Simulation summary

cubic perovskite SrTiO3, biaxial ε∥ = +1.5%, (001) plane; PBEsol; elastic strain energy: 5.856 meV per atom; mean in-plane stress (negative in compression): 5.418 GPa
Ta2Cr3NbC6 [No. 47], under uniaxial strain of +1.5% in the [010] direction, other dimensions fixed; PET-OMat-S (machine-learned potential); elastic strain energy: 3.496 meV per atom; applied uniaxial stress (σ > 0 for tension): 6.830 GPa